First-principles data

- tetragonal WSi2 (space group I4/mmm): AM05 average DOS within approximately ±0.2 eV of the Fermi level 0.082 states/eV per atom
- trigonal Ge2 S1 Se2 Sn1 (space group P3m1, no. 156), (11-20) surface plane, film thickness 7.9 Å: PET-OMAD-S (machine-learned potential) surface energy per unit area 0.29 J/m2